RuCl₂(CO)₂ on I/Ru(0001) at an I precoverage of 4.9 atoms/nm² (surface cell area 1.02 nm²) was studied in optB88-vdW//rev-vdW-DF2 (remark: the same calculation in rev-vdW-DF2 missed its lab check on clean surfaces; it binds differently on the clean surface), where its ΔΔE_ads vs. clean surface (positive = weaker binding) equals 2.07 eV.
Within ωB97M-V//ωB97X-D3(BJ), gaseous ReOF5 (name: pentafluorooxorhenium) is found to have an O 2p AO contribution to the ionized MO (vertical ionization) of 57 %, a F 2p AO contribution to the ionized MO (vertical ionization) of 34 %, a Re 5d AO contribution to the ionized MO (vertical ionization) of 7 % and an rms radius of the hole orbital for vertical ionization of 1.6 angstrom.